Simulation summary

When NbWRu2Rh2 (space group Imm2) is calculated with HSE06, the computed electronic band gap is 0.00 eV.
When ordered TiW0.5Mo0.5S4 (space group No. 25) is calculated with GFN1-xTB (tight binding) (remark: doubtful: it relaxed to a cell whose proportions differ from the given one's by over 8%), the computed electronic band gap is 0.02 eV.
Experimentally, ZrO2 (phase not stated) has a band gap of 5.8 eV (gate oxide). When orthorhombic-I ZrO2 (under biaxial strain of +1.6% in the (001) plane) is calculated with evGW0@PBEsol, the computed electronic band gap is 5.35 eV.
We ran GW (G0W0 from r2SCAN) on ordered In0.5Al0.5As (space group No. 156) (under biaxial strain of -3% in the (11-20) plane) and found that its computed electronic band gap is 1.49 eV.